DFT results

DFT-LDA predicts that trigonal S2 Te1 Zn3 (space group No. 156) has a shear modulus (Hill average) of 31.83 GPa, a Young's modulus (Hill average) of 83.05 GPa, an elastic constant C11 of 120.1 GPa, an elastic constant C12 of 47.01 GPa and an elastic constant C13 of 42.15 GPa.
SevenNet-l3i5 (machine-learned potential) predicts that rhombohedral scandium indium aluminum oxide ScIn<sub>2</sub>AlO<sub>6</sub> (space group No. 146) has a shear modulus (Hill average) of 73.64 GPa, a Young's modulus (Hill average) of 192.9 GPa, an elastic constant C11 of 295.6 GPa, an elastic constant C12 of 143.1 GPa, an elastic constant C13 of 105.8 GPa and an elastic constant C33 of 239.2 GPa.
Stillinger-Weber (force field) gives Cd3Zn3SeTe5 (space group Cm) a shear modulus (Hill average) of 23.03 GPa and a Young's modulus (Hill average) of 60.53 GPa.
GGA-PBEsol gives monoclinic gadolinium orthogallate (space group No. 12) a shear modulus (Hill average) of 53.69 GPa, a Young's modulus (Hill average) of 143.3 GPa and a largest spin moment on one atom of 6.786 μB.